Simulation summary

HfO2 in Pca21, F on O's site next to F on O's site, charge +1, spin 1/2, on the O site with 3 Hf at a mean 2.10 Å and the O site with 3 Hf at a mean 2.10 Å, about C1 symmetry, nucleus: Hf with 7 O at 2.04 to 2.27 Å, 5.8 Å from the atom with the most spin
functional: PBEsol on HSE06 geometries
remark: hardly checked against measurements for such a metal; this charge is never the stable one; the electron may be partly the host's own; the orbital term is left out, and may be large; the isotropic part lacks core polarization
¹⁷⁷Hf Fermi contact hyperfine interaction: 15.4 MHz
axial part (A∥ − A_iso)/2 of the ¹⁷⁷Hf hyperfine tensor: 0.44 MHz